Calculated properties

With BEEF-vdW, we obtain for Hg3Zn2Te5 (space group I-4m2) (-1.2% uniaxial strain along [001]) (remark: doubtful: the differences between the cells may be largely numerical noise or rounding; without LO-TO splitting) a top optical phonon of 171 cm⁻¹.